## Σ67 (337)[1-10] symmetric tilt grain boundary in rock-salt HfN
r2SCAN + Landauer transport results
remark: this method missed its lab check on pure metals' clean boundaries; may not be converged
resistance–area product (RA): 2.25 fΩ m²
average probability of electron reflection: 72.0 %
areal Landauer conductance: 0.3205 ×10¹⁵ S/m²

## fcc Rh(111) / Ti-terminated C49 TiSi2(010) junction, listed bottom to top, common cell with 12:6 surface unit cells, peak strain 1.8%, successive crystals' close-packed directions rotated 14°
PBEsol + Landauer transport results
remark: the same calculation in r2SCAN missed its lab check on sharp joins of pure metals; an idealized interface
resistance–area product (RA): 6.85 fΩ m²
electron reflection coefficient R (mean), bottom Rh side incidence: 95.1 %
mean electron reflection probability for incidence from the upper TiSi2: 52.8 %
areal Landauer conductance: 0.1080 ×10¹⁵ S/m²

## Σ59 (7-13)[11-2] symmetric tilt grain boundary in fcc Au
r2SCAN + Landauer transport results
remark: this method missed its lab check; a lower structure may exist
resistance–area product (RA): 0.238 fΩ m²
average probability of electron reflection: 17.5 %
areal Landauer conductance: 0.7336 ×10¹⁵ S/m²

## Σ9 (114) twin boundary in B20 CoSi
LDA + Landauer transport results
remark: the same calculation in r2SCAN missed its lab check on pure metals' clean boundaries; sensitive to the cell, as the crystal has few channels; its magnetic state is unsure
resistance–area product (RA): 25.9 fΩ m²
average probability of electron reflection: 67.0 %
areal Landauer conductance: 0.02582 ×10¹⁵ S/m²

## the N-terminated rock-salt TaN(111) / Al-terminated θ-CuAl2(110) junction, listed from the bottom up, matched at 7:3 surface cells, strained by up to 1.6%, each crystal's close-packed rows turned from the last one's by 17°
LAK + Landauer transport results
remark: the same calculation in r2SCAN missed its lab check on sharp joins of pure metals; an idealized interface; a layer is distorted or partly rebuilt
resistance–area product (RA): 7.04 fΩ m²
areal Landauer conductance: 0.1264 ×10¹⁵ S/m²

## the fcc Ir(111) / about 10 Å of melt-quenched Ti3SiN4 / fcc Ir(111) junction, the lowest in energy of 3 small samples, listed from the bottom up, close-packed rows parallel, the two leads aligned
LAK + Landauer transport results
remark: the same calculation in r2SCAN missed its lab check on sharp joins of pure metals; a learned potential made the glass; the film has at least partly crystallized
resistance–area product (RA): 14.3 fΩ m²
average probability of electron reflection: 96.4 %
areal Landauer conductance: 0.06738 ×10¹⁵ S/m²